Simulation summary

When a Te substitutional on As (site 1 of 2) in ordered InP0.25As0.75 (space group Pmm2, orthorhombic) (substituted fraction x = 1/12) is calculated with revPBE (remark: doubtful: it includes the strain energy of another functional's geometry), the substitution energy E_sub is 0.40 eV.
We ran DFT (PBE) on N substituting for C in Al2CS (space group R3m) (under -2% of biaxial strain in the (0001) plane (on the ordered crystal's own axes), 1 in 7) and found that its substitution energy E_sub is -1.71 eV.
When a Ta substitutional on Zr (site 1 of 3) in ordered Hf0.25Zr0.75S2 (space group Pm, monoclinic) (substituted fraction x = 1/6) is calculated with SCAN (remark: doubtful: it includes the strain energy of another functional's geometry), the substitution energy E_sub is 2.89 eV.
We ran DFT (PBEsol) on Br substituting for Te (next to 1 Cd and 3 Mn) in CdMnTe2 (space group Cm) (1 in 16) and found that its substitution energy E_sub is 0.31 eV.
When Nb substituting for Sn in SnSiO4 (space group P-421m) (1 in 4) is calculated with WC (remark: doubtful: it includes the strain energy of another functional's geometry), the substitution energy E_sub is -3.07 eV.
When a W substitutional on Ti in TiZrHfN3 (space group P3m1, trigonal) (substituted fraction x = 1/4) is calculated with PET-OMat-S (machine-learned potential), the substitution energy E_sub is 3.35 eV.
When S substituting for C (next to 1 Hf, 2 Nb and 3 Ta) in Hf2Ta2NbC5 (space group C2/m) (1 in 15) is calculated with PET-OMat-S (machine-learned potential), the substitution energy E_sub is 0.58 eV.
When an Ag substitutional on Zn (site 1 of 2) in ZnPb2O3 (space group P4mm, tetragonal) (substituted fraction x = 1/4) is calculated with rev-vdW-DF2, the substitution energy E_sub is 2.07 eV.
We ran PET-OMAD-S (machine-learned potential) on a Ga substitutional on Ge in Cd3GeS4 (space group R3m, rhombohedral) (substituted fraction x = 1/4) and found that its substitution energy E_sub is -0.22 eV.
We ran DFT (PBEsol) on a Sn substitutional on In in Ga2InAsSb2 (space group I-4m2, tetragonal) (substituted fraction x = 1/5) (remark: doubtful) and found that its substitution energy E_sub is 0.24 eV.
We ran DFT (r2SCAN) on Sb substituting for Ge (site 1 of 2) in 4H-Ge (space group P63/mmc) (1 in 32) (remark: doubtful) and found that its substitution energy E_sub is 0.78 eV.
We ran DFT (PBEsol) on a Ge substitutional on P (next to 3 Ga and 1 In) in Ga2InP3 (space group Cm, monoclinic) (-3.6% biaxial strain in the (11-20) plane (cubic {110}), 1 in 12 substituted) (remark: doubtful: it includes the strain energy of another functional's geometry) and found that its substitution energy E_sub is 1.43 eV.
We ran DFT (PBE) on a Pb substitutional on Hf in ZrHfCN (space group P4/mmm, tetragonal) (substituted fraction x = 1/8) and found that its substitution energy E_sub is 6.98 eV.
When Ga substituting for Si in Cr3Si (space group Pm-3n) (1 in 8) is calculated with DFT (PBEsol), the substitution energy E_sub is 1.27 eV.
We ran DFT (PBE) on a Nb substitutional on Zr (site 2 of 2) in ordered Hf0.25Zr0.75O2 (space group Pmm2, orthorhombic) (substituted fraction x = 1/12) and found that its substitution energy E_sub is 3.29 eV.
We ran DFT (PBEsol) on a Si substitutional on Al in AlCsO2 (space group I4_1/amd, tetragonal) (doped at 1 in 8, biaxially strained by -1% in the (001) plane) and found that its substitution energy E_sub is 2.77 eV.
When a Pb substitutional on Ta in TaP (space group P-6m2, hexagonal) (substituted fraction x = 1/18) is calculated with DFT (PBE), the substitution energy E_sub is 5.75 eV.
We ran DFT (r2SCAN) on a Sb substitutional on Hg (next to 1 S and 3 Se) in ordered HgS0.5Se0.5 (space group P3m1, trigonal) (substituted fraction x = 1/16) and found that its substitution energy E_sub is 1.27 eV.
When C substituting for N (site 10 of 16) in Si5Ge7N16 (space group P1) (1 in 16) is calculated with DFT (PBE), the substitution energy E_sub is 2.84 eV.
When O substituting for S (5-fold site) in Co9S8 (space group I4/mmm) (1 in 16) is calculated with DFT (LDA) (remark: doubtful: it includes the strain energy of another functional's geometry), the substitution energy E_sub is 0.98 eV.
When a Hg substitutional on Ag (site 2 of 2) in Ag2K2SiGeO6 (space group C2, monoclinic) (substituted fraction x = 1/6) is calculated with DFT (PBE) (remark: doubtful: it includes the strain energy of another functional's geometry), the substitution energy E_sub is 0.95 eV.
When a Ti substitutional on Al in rhombohedral AlBiO3 (substituted fraction x = 1/8) is calculated with DFT (PBE) (remark: doubtful: it includes the strain energy of another functional's geometry), the substitution energy E_sub is 0.39 eV.
We ran DFT (PBE) on a P substitutional on N in In4AsN3 (space group P-43m, cubic) (substituted fraction x = 1/12) and found that its substitution energy E_sub is -0.84 eV.
When a Sc substitutional on Hf in cubic Laves phase Zn2Hf (substituted fraction x = 1/8) is calculated with MACE-MPA-0 (machine-learned potential), the substitution energy E_sub is -0.27 eV.